Simulation summary

a-InGaZnO4 model prepared by cooling at 270 K/ps, O atom (bonded to 2 In and 2 Ga at 1.86 to 2.26 Å), defect-free, melt-quenched sample 1
functional: HSE06 on r2SCAN geometries
remark: such values missed their lab check; a learned potential made the glass; the sign means little, as η is near 1
C_Q(¹⁷O): 2.41 MHz